First-principles data

LDA gives the (100) surface of Bi2CuO4 [I4/mmm] (9.8 Å film) a density of states within about 0.2 eV of the Fermi level of 0.370 states/eV per atom.
r²SCAN+SOC predicts that a neutral In interstitial (In$_{i}$) in orthorhombic ordered In$_{0.125}$Ga$_{0.625}$Al$_{0.25}$N [C222, no. 21] (simulation box of 32 atoms) has a calculated widest gap near the Fermi level of 1.306 eV and a calculated gap between filled and empty levels of 0.000 eV.
HISS+SOC predicts that tetragonal Ta$_{2}$Ru(110) surface [P4/mmm, no. 123] (9.0 Å thick film) (remark: doubtful: it includes the strain energy of another functional's geometry) has a surface energy of 2.89 J/m2.
OFR2 gives Pd substituting for Ni (site 2 of 2) in Ni2Cu2Al3 [R3m] (12.5% Pd) a density of states within about 0.4 eV of the Fermi level of 0.528 states/eV per atom.